{"formula": "skutterudite Sn3Ir2Se3", "case": "119Sn Mössbauer spectroscopy", "xc": "r²SCAN", "mean isomer shift δ with respect to CaSnO3 or SnO2 [mm/s]": 2.11}
{"formula": "Sr2Mg3AgSn4", "sg": "#115", "case": "119Sn Mössbauer spectroscopy", "xc": "r²SCAN", "mean isomer shift δ with respect to CaSnO3 or SnO2 [mm/s]": 2.05}
{"formula": "Sn3TeSe6", "sg": "#11", "case": "119Sn Mössbauer spectroscopy", "xc": "r2SCAN+rVV10", "mean isomer shift δ with respect to CaSnO3 or SnO2 [mm/s]": 2.78}
{"formula": "YPtSn2", "sg": "P4/nmm", "case": "119Sn Mössbauer spectrum", "xc": "r²SCAN", "mean isomer shift δ with respect to CaSnO3 or SnO2 [mm/s]": 1.92}
{"formula": "Sn5Po6", "sg": "#12", "case": "119Sn Mössbauer spectroscopy", "xc": "r2SCAN+rVV10", "mean isomer shift δ with respect to CaSnO3 or SnO2 [mm/s]": 3.07}
{"formula": "Ir7Sn4B3", "sg": "#176", "case": "119Sn Mössbauer spectroscopy", "xc": "r²SCAN", "mean isomer shift δ with respect to CaSnO3 or SnO2 [mm/s]": 1.61}
{"formula": "Ti12Sn3Sb", "sg": "#47", "case": "119Sn Mössbauer spectroscopy", "xc": "r²SCAN", "mean isomer shift δ with respect to CaSnO3 or SnO2 [mm/s]": 1.47}
{"formula": "BaIn2Sn4", "sg": "#65", "case": "119Sn Mössbauer spectroscopy", "xc": "r²SCAN", "mean isomer shift δ with respect to CaSnO3 or SnO2 [mm/s]": 2.43}
{"formula": "Y3Pt4Sn4", "sg": "#71", "case": "119Sn Mössbauer spectroscopy", "xc": "r²SCAN", "mean isomer shift δ with respect to CaSnO3 or SnO2 [mm/s]": 1.63}
{"formula": "Ba2Au3Sn4Bi", "sg": "P-4m2", "case": "119Sn Mössbauer spectrum", "xc": "r²SCAN", "mean isomer shift δ with respect to CaSnO3 or SnO2 [mm/s]": 2.21}
{"formula": "Sn4SI6", "sg": "#12", "case": "119Sn Mössbauer spectroscopy", "xc": "r2SCAN+rVV10", "mean isomer shift δ with respect to CaSnO3 or SnO2 [mm/s]": 3.81}
{"formula": "RhCu2Sn4", "sg": "#166", "case": "119Sn Mössbauer spectroscopy", "xc": "r²SCAN", "mean isomer shift δ with respect to CaSnO3 or SnO2 [mm/s]": 2.10}
{"formula": "Ag2Sn3Te4", "sg": "#12", "case": "119Sn Mössbauer spectroscopy", "xc": "r2SCAN+rVV10", "mean isomer shift δ with respect to CaSnO3 or SnO2 [mm/s]": 3.51}
{"formula": "Sr2CaSn9", "sg": "#123", "case": "119Sn Mössbauer spectroscopy", "xc": "r²SCAN", "mean isomer shift δ with respect to CaSnO3 or SnO2 [mm/s]": 2.60}
{"formula": "LiSn2SeS3", "sg": "#166", "case": "119Sn Mössbauer spectroscopy", "xc": "r²SCAN", "mean isomer shift δ with respect to CaSnO3 or SnO2 [mm/s]": 1.95}
{"formula": "BaAu6Sn4", "sg": "P-6", "case": "119Sn Mössbauer spectrum", "xc": "r²SCAN", "mean isomer shift δ with respect to CaSnO3 or SnO2 [mm/s]": 2.32}